DFT results

Cs4O12Zr5 (space group P-3m1), (0001) facet by r2SCAN+rVV10 -> ionization energy 4.2 eV
Al2Ge3Mn3O12 garnet by r2SCAN+U -> shear modulus 82 GPa, Young's modulus 209 GPa
Au8BaCaGe8Sc6 (space group P3), (0001) facet by r²SCAN -> surface energy 0.8 J/m²
AgF8InZr (space group Cc), (010) facet by r²SCAN -> surface energy 0.5 J/m²
CdCsGa3Sn4Te4 (space group P-3m1) by r2SCAN+rVV10 -> magnetic moment 0.0 μB per atom
CoFeV5N7 (space group P3m1) by r²SCAN -> bulk modulus 290 GPa
Be2GaN5Si2 (space group P21) by r²SCAN -> magnetic moment 0.0 μB per atom
InAlSi2Se6 (space group I4/mcm) by r2SCAN+rVV10 -> magnetic moment 0.0 μB per atom
MgCoTi2O6 (space group R3) by HSE -> largest atomic moment 2.60 μB, magnetisation 0.00 T, lead of parallel spins over the best other order -1 meV per magnetic atom
BK2N2O4Y3 (space group R-3m) by r2SCAN0 -> magnetic moment 0.0 μB per atom
CsLa2Te5Y2 (space group R-3m), (0001) facet by r2SCAN+rVV10 -> work function 1.8 eV
Ruddlesden-Popper Ba2O4Zr (space group I4/mmm) by r²SCAN -> bulk modulus 117 GPa
delta-Al3Pd2 (space group P-3m1) by r²SCAN -> formation energy -0.8 eV per atom
Ba2Sr3BiCuTi5O18 (space group P3) by r²SCAN (remark: the magnetic order is undecided) -> magnetic moment 0.1 μB per atom
W10Ga2C9 (space group P-6m2) by r²SCAN -> density 14.61 g/cm³, energy above competing phases 32 meV/atom, cohesive energy 7.46 eV/atom, states at Fermi level 0.13 per eV per atom
Ca2O3Pd (space group Immm) by r²SCAN -> bulk modulus 125 GPa
Ca3LaAsTe2Se (space group R3m) by r2SCAN+rVV10 -> shear modulus 32 GPa, Young's modulus 79 GPa
Cd4Cl12CsRb3 (space group Pm) by HSE -> calculated band gap 3.5 eV
Sr4HfTi2O10 (space group P21), (001) surface by the study of adsorption in HSE06+D4 (starting from r2SCAN's structures) -> adsorption energy of CO by HSE06+D4 -1.00 eV
Cs2InBTe5 (space group Pc) by r2SCAN+rVV10 -> volume 40 Å³ per atom
Cu6Zn7Al4Se16 (space group P1) by HSE -> calculated band gap 1.8 eV
BaAu2SnSe4 (space group I222) by HSE -> calculated least direct gap 1.46 eV, calculated band gap with spin-orbit coupling 1.39 eV
O4TeZn (space group P4/m) by GGA-PBEsol -> shear modulus 29 GPa, Young's modulus 77 GPa
Hf3O12Tl4 (space group P-1) by r²SCAN -> volume 13 Å³ per atom
C4O2Ti5 (space group P-3m1), (0001) facet by BEEF-vdW, on RPBE's structures -> adsorption energy of H by BEEF-vdW -0.20 eV
CuLi2PSe4 (space group I-4) by r²SCAN -> bulk modulus 39 GPa
BaN4SrTiZr (space group P4mm), (100) facet by r²SCAN -> surface energy 1.2 J/m²
NbGaGe (space group Cmcm) by r²SCAN -> bulk modulus 145 GPa
CuIn3P2S2 (space group P-4m2) by r²SCAN -> formation energy -0.5 eV per atom
Al2CoGaO6 (space group R3), (01-12) facet, no spin by r²SCAN -> surface energy 1.8 J/m²
Br4F2Hf3N6S8W4Zr3 (space group P3) by r²SCAN -> calculated band gap 1.5 eV
Ni7Ge3 (space group C2/m), (100) surface by r²SCAN (remark: on (100), O next to Ge and Ni, H to Ni) -> energy of H2O's fragments side by side in r2SCAN -0.36 eV